Simulation summary

Task: estimate the OFR2 result for In₄N₂PSb (space group R3m).
Answer: DOS within ~0.2 eV of EF 0.205 states/eV per atom

Task: estimate the r2SCAN+D3(BJ) result for In2GaSe2S (space group P3m1) (at 1 GPa).
Answer: electron effective mass 0.13 m_e